* Sr3Al2O6 [I4/mmm]: r2SCAN+rVV10 hole mass (harmonic mean over directions) 1.083 m_e
* intermetallic V₂Zn₅Pt [No. 21]: DFT-HSE06 (remark: without LO-TO splitting) top optical phonon 241 cm-1
* NaGaIn2I6 [R-3]: PET-MAD-S 1.6 (machine-learned potential) shear modulus (Hill average) 3.02 GPa, Young's modulus (Hill average) 8.40 GPa, elastic constant C11 18.33 GPa, elastic constant C12 12.75 GPa, elastic constant C13 10.20 GPa, elastic constant C33 14.75 GPa
* Ag₄Au₂TaNbSe₄S₄ [No. 25]: DFT-HSE06 calculated band gap 2.1 eV
* Mg₃ZnSTe₃ [No. 160]: TPSS calculated smallest direct gap 1.794 eV
* Ge₃Si₆C [No. 8]: r2SCAN+rVV10 energy of formation 0.2 eV/atom
* Sc2Ru3Ir [R-3m]: PBEsol+DMFT largest lasting moment of a d shell in the paramagnet 0.137 μB, largest instantaneous moment of a d shell 1.548 μB, mass enhancement of the quasiparticles 1.155
* CdBeSe₂ (cadmium beryllium selenide) [No. 8]: DFT-HSE06 calculated band gap 2.5 eV